First-principles data

m-ZrO<sub>2</sub>, complex formed by a silicon dopant on a zirconium site and a carbon dopant on an oxygen site (Si<sub>Zr</sub>–C<sub>O</sub>), charge +4, at a 3-fold site of O, C1 symmetry, atom: the defect's C, with 2 O and 1 Si as neighbours; DFT-r2SCAN; largest eigenvalue of the on-site force-constant matrix (all other atoms held fixed): 69.5 eV/Å²; middle eigenvalue of the on-site force-constant matrix with all other atoms held fixed: 58.3 eV/Å²; on-site IFC (softest axis, other atoms fixed): 16.4 eV/Å²
monoclinic HfO<sub>2</sub> (space group P2<sub>1</sub>/c), complex formed by a nitrogen interstitial defect and a titanium dopant on a hafnium site (N<sub>i</sub>–Ti<sub>Hf</sub>), charge -1, at a 3-fold site of O, C1 symmetry, atom: the defect's N, with 1 O, 1 Ti and 2 Hf as neighbours; DFT-r2SCAN (remark: the structure may be metastable in r2SCAN); largest eigenvalue of the on-site force-constant matrix (all other atoms held fixed): 30.2 eV/Å²; middle eigenvalue of the on-site force-constant matrix with all other atoms held fixed: 16.1 eV/Å²; on-site IFC (softest axis, other atoms fixed): 9.90 eV/Å²
wurtzite BeO (space group P6<sub>3</sub>mc), hydrogen interstitial defect (H<sub>i</sub>), charge -1, C3v symmetry, atom: the defect's H, with 3 Be as neighbours; DFT-r2SCAN; largest eigenvalue of the on-site force-constant matrix (all other atoms held fixed): 15.4 eV/Å²; middle eigenvalue of the on-site force-constant matrix with all other atoms held fixed: 15.4 eV/Å²; on-site IFC (softest axis, other atoms fixed): 10.1 eV/Å²; harmonic ZPE(H) − ZPE(D): 103 meV
sinoite (Si<sub>2</sub>N<sub>2</sub>O), complex formed by an oxygen vacancy and antisite nitrogen on the oxygen sublattice (V<sub>O</sub>–N<sub>O</sub>), charge +1, Cs symmetry, atom: the defect's N, with 2 Si as neighbours; DFT-r2SCAN (remark: the structure may be metastable in r2SCAN); largest eigenvalue of the on-site force-constant matrix (all other atoms held fixed): 76.2 eV/Å²; middle eigenvalue of the on-site force-constant matrix with all other atoms held fixed: 9.86 eV/Å²; on-site IFC (softest axis, other atoms fixed): 4.48 eV/Å²
α-Al<sub>2</sub>O<sub>3</sub> (space group R-3c), complex formed by a hydrogen interstitial defect and a calcium dopant on an aluminum site (H<sub>i</sub>–Ca<sub>Al</sub>), charge +2, C1 symmetry, atom: the defect's H, with 1 O as neighbours; DFT-r2SCAN; largest eigenvalue of the on-site force-constant matrix (all other atoms held fixed): 38.5 eV/Å²; middle eigenvalue of the on-site force-constant matrix with all other atoms held fixed: 5.47 eV/Å²; on-site IFC (softest axis, other atoms fixed): 1.92 eV/Å²; harmonic ZPE(H) − ZPE(D): 91 meV
InGaZnO4 (space group P2/m), interstitial N, Ga and Zn ordered in rows, charge +3, C1 symmetry, atom: the defect's N, with 2 O and 1 In as neighbours; DFT-r2SCAN (remark: further local modes may be missing); largest eigenvalue of the on-site force-constant matrix (all other atoms held fixed): 58.0 eV/Å²; middle eigenvalue of the on-site force-constant matrix with all other atoms held fixed: 50.3 eV/Å²; on-site IFC (softest axis, other atoms fixed): 8.47 eV/Å²
2H-WS<sub>2</sub>, complex formed by a hydrogen interstitial defect and a carbon dopant on a sulfur site (H<sub>i</sub>–C<sub>S</sub>), 2H polytype, at the measured lattice, charge -1, C3v symmetry, atom: the defect's H, with 1 C as neighbours; DFT-r2SCAN; largest eigenvalue of the on-site force-constant matrix (all other atoms held fixed): 33.0 eV/Å²; middle eigenvalue of the on-site force-constant matrix with all other atoms held fixed: 2.67 eV/Å²; on-site IFC (softest axis, other atoms fixed): 2.63 eV/Å²; harmonic ZPE(H) − ZPE(D): 83 meV
ZrHfO<sub>4</sub> (space group Pc), complex formed by a nitrogen dopant on an oxygen site and a carbon dopant on an oxygen site (N<sub>O</sub>–C<sub>O</sub>), polar orthorhombic phase, Hf and Zr in alternate (001) planes, charge +1, at a 4-fold site of O, C1 symmetry, atom: the defect's N, with 1 C, 2 Zr, 2 Hf and 1 O as neighbours; DFT-r2SCAN; largest eigenvalue of the on-site force-constant matrix (all other atoms held fixed): 48.5 eV/Å²; middle eigenvalue of the on-site force-constant matrix with all other atoms held fixed: 18.7 eV/Å²; on-site IFC (softest axis, other atoms fixed): 6.34 eV/Å²
diamond cubic Si (space group Fd-3m), complex formed by an oxygen interstitial defect and a carbon interstitial defect (O<sub>i</sub>–C<sub>i</sub>), charge 0, Cs symmetry, atom: the defect's C, with 3 Si as neighbours; DFT-r2SCAN; largest eigenvalue of the on-site force-constant matrix (all other atoms held fixed): 48.8 eV/Å²; middle eigenvalue of the on-site force-constant matrix with all other atoms held fixed: 25.3 eV/Å²; on-site IFC (softest axis, other atoms fixed): 2.49 eV/Å²
β-Si3N4 (space group P63/m), interstitial N, charge 0, C1 but nearly Cs symmetry, atom: the defect's N, with 1 N and 2 Si as neighbours; DFT-r2SCAN; largest eigenvalue of the on-site force-constant matrix (all other atoms held fixed): 74.6 eV/Å²; middle eigenvalue of the on-site force-constant matrix with all other atoms held fixed: 25.2 eV/Å²; on-site IFC (softest axis, other atoms fixed): 5.77 eV/Å²
4H-SiC, complex formed by a hydrogen interstitial defect and a boron dopant on a carbon site (H<sub>i</sub>–B<sub>C</sub>), 4H polytype, charge 0, Cs symmetry, atom: the defect's B, with 1 H and 4 Si as neighbours; DFT-r2SCAN; largest eigenvalue of the on-site force-constant matrix (all other atoms held fixed): 38.8 eV/Å²; middle eigenvalue of the on-site force-constant matrix with all other atoms held fixed: 26.1 eV/Å²; on-site IFC (softest axis, other atoms fixed): 15.4 eV/Å²
cubic diamond (C), complex formed by a substitutional oxygen atom and a substitutional nitrogen atom (O<sub>C</sub>–N<sub>C</sub>), charge +1, C3v symmetry, atom: the defect's O, with 3 C as neighbours; DFT-r2SCAN; largest eigenvalue of the on-site force-constant matrix (all other atoms held fixed): 30.9 eV/Å²; middle eigenvalue of the on-site force-constant matrix with all other atoms held fixed: 29.5 eV/Å²; on-site IFC (softest axis, other atoms fixed): 25.4 eV/Å²
beta-Ga<sub>2</sub>O<sub>3</sub>, complex formed by a hydrogen interstitial defect and an iron dopant on a gallium site (H<sub>i</sub>–Fe<sub>Ga</sub>), charge +1, at a 6-fold site of Ga, Cs symmetry, atom: the defect's H, with 1 O as neighbours; DFT-r2SCAN; largest eigenvalue of the on-site force-constant matrix (all other atoms held fixed): 15.2 eV/Å²; middle eigenvalue of the on-site force-constant matrix with all other atoms held fixed: 6.93 eV/Å²; on-site IFC (softest axis, other atoms fixed): 6.34 eV/Å²; harmonic ZPE(H) − ZPE(D): 83 meV
zinc-blende SiGe (space group F-43m), B on Si's site next to a vacancy of Si, an ordered alloy, charge -1, Cs symmetry, atom: the defect's B, with 4 Ge as neighbours; DFT-r2SCAN (remark: a nearby empty level may soften the modes too much; another spin is lower in r2SCAN); largest eigenvalue of the on-site force-constant matrix (all other atoms held fixed): 12.1 eV/Å²; middle eigenvalue of the on-site force-constant matrix with all other atoms held fixed: 11.5 eV/Å²; on-site IFC (softest axis, other atoms fixed): 8.73 eV/Å²
α-quartz SiO2 (space group P3221), N on O's site next to P on Si's site, charge 0, C1 symmetry, atom: the defect's N, with 1 P and 1 Si as neighbours; DFT-r2SCAN; largest eigenvalue of the on-site force-constant matrix (all other atoms held fixed): 82.0 eV/Å²; middle eigenvalue of the on-site force-constant matrix with all other atoms held fixed: 13.4 eV/Å²; on-site IFC (softest axis, other atoms fixed): 5.97 eV/Å²
HfSiO4 (space group I41/amd), F on O's site next to interstitial H, charge 0, C1 symmetry, atom: the defect's F, with 1 H, 1 Si, 2 Hf and 4 O as neighbours; DFT-r2SCAN; largest eigenvalue of the on-site force-constant matrix (all other atoms held fixed): 10.9 eV/Å²; middle eigenvalue of the on-site force-constant matrix with all other atoms held fixed: 9.98 eV/Å²; on-site IFC (softest axis, other atoms fixed): 7.20 eV/Å²
diamond-cubic Ge, substitutional oxygen atom (O<sub>Ge</sub>), at the measured lattice, charge 0, C2v symmetry, atom: the defect's O, with 2 Ge as neighbours; DFT-r2SCAN (remark: a nearby empty level may soften the modes too much); largest eigenvalue of the on-site force-constant matrix (all other atoms held fixed): 21.1 eV/Å²; middle eigenvalue of the on-site force-constant matrix with all other atoms held fixed: 3.38 eV/Å²; on-site IFC (softest axis, other atoms fixed): 0.82 eV/Å²
2H-WSe2 (space group P63/mmc), N on Se's site next to Ta on W's site, 2H polytype, at the measured lattice, charge -1, Cs symmetry, atom: the defect's N, with 2 W and 1 Ta as neighbours; DFT-r2SCAN; largest eigenvalue of the on-site force-constant matrix (all other atoms held fixed): 18.0 eV/Å²; middle eigenvalue of the on-site force-constant matrix with all other atoms held fixed: 16.9 eV/Å²; on-site IFC (softest axis, other atoms fixed): 15.2 eV/Å²
bixbyite In<sub>2</sub>O<sub>3</sub> (space group Ia-3), complex formed by a zinc dopant on an indium site and a nitrogen dopant on an oxygen site (Zn<sub>In</sub>–N<sub>O</sub>), charge +1, C1 symmetry, atom: the defect's N, with 1 O, 1 Zn and 2 In as neighbours; DFT-r2SCAN; largest eigenvalue of the on-site force-constant matrix (all other atoms held fixed): 29.2 eV/Å²; middle eigenvalue of the on-site force-constant matrix with all other atoms held fixed: 8.96 eV/Å²; on-site IFC (softest axis, other atoms fixed): 6.14 eV/Å²
hexagonal GaN, complex formed by a hydrogen interstitial defect and a manganese dopant on a gallium site (H<sub>i</sub>–Mn<sub>Ga</sub>), charge +1, Cs symmetry, atom: the defect's H, with 1 N and 1 Mn as neighbours; DFT-r2SCAN; largest eigenvalue of the on-site force-constant matrix (all other atoms held fixed): 40.7 eV/Å²; middle eigenvalue of the on-site force-constant matrix with all other atoms held fixed: 1.80 eV/Å²; on-site IFC (softest axis, other atoms fixed): 1.63 eV/Å²; harmonic ZPE(H) − ZPE(D): 82 meV
anatase TiO2 (space group I41/amd), N on O's site next to interstitial H, charge 0, Cs symmetry, atom: the defect's H, with 1 N as neighbours; DFT-r2SCAN; largest eigenvalue of the on-site force-constant matrix (all other atoms held fixed): 39.4 eV/Å²; middle eigenvalue of the on-site force-constant matrix with all other atoms held fixed: 2.94 eV/Å²; on-site IFC (softest axis, other atoms fixed): 1.66 eV/Å²; harmonic ZPE(H) − ZPE(D): 85 meV
ZrSiO4 (space group I41/amd), vacancy of O next to interstitial H, charge -1, C1 symmetry, atom: the defect's H, with 2 Zr, 3 O and 1 Si as neighbours; DFT-r2SCAN; largest eigenvalue of the on-site force-constant matrix (all other atoms held fixed): 7.99 eV/Å²; middle eigenvalue of the on-site force-constant matrix with all other atoms held fixed: 4.09 eV/Å²; on-site IFC (softest axis, other atoms fixed): 3.03 eV/Å²; harmonic ZPE(H) − ZPE(D): 61 meV
w-AlN, complex formed by an oxygen dopant on a nitrogen site and a boron dopant on an aluminum site (O<sub>N</sub>–B<sub>Al</sub>), charge +1, Cs symmetry, atom: the defect's B, with 3 N as neighbours; DFT-r2SCAN; largest eigenvalue of the on-site force-constant matrix (all other atoms held fixed): 26.7 eV/Å²; middle eigenvalue of the on-site force-constant matrix with all other atoms held fixed: 26.5 eV/Å²; on-site IFC (softest axis, other atoms fixed): 17.1 eV/Å²
h-BN (space group P63/mmc), B on N's site next to interstitial H, at the measured lattice, charge -1, Cs symmetry, atom: the defect's B, with 1 H and 3 B as neighbours; DFT-r2SCAN; largest eigenvalue of the on-site force-constant matrix (all other atoms held fixed): 48.8 eV/Å²; middle eigenvalue of the on-site force-constant matrix with all other atoms held fixed: 47.7 eV/Å²; on-site IFC (softest axis, other atoms fixed): 15.0 eV/Å²
zinc-blende ZnS, complex formed by a hydrogen interstitial defect and a sodium dopant on a zinc site (H<sub>i</sub>–Na<sub>Zn</sub>), charge 0, C3v symmetry, atom: the defect's H, with 1 S as neighbours; DFT-r2SCAN; largest eigenvalue of the on-site force-constant matrix (all other atoms held fixed): 24.8 eV/Å²; middle eigenvalue of the on-site force-constant matrix with all other atoms held fixed: 0.93 eV/Å²; on-site IFC (softest axis, other atoms fixed): 0.92 eV/Å²; harmonic ZPE(H) − ZPE(D): 64 meV
periclase (MgO), complex formed by a boron dopant on a magnesium site and a boron dopant on a magnesium site (B<sub>Mg</sub>–B<sub>Mg</sub>), charge 0, C2 symmetry, atom: the other of the defect's two B, with 3 O, 1 B and 3 Mg as neighbours; DFT-r2SCAN (remark: the structure may be metastable in r2SCAN); largest eigenvalue of the on-site force-constant matrix (all other atoms held fixed): 47.3 eV/Å²; middle eigenvalue of the on-site force-constant matrix with all other atoms held fixed: 19.5 eV/Å²; on-site IFC (softest axis, other atoms fixed): 13.9 eV/Å²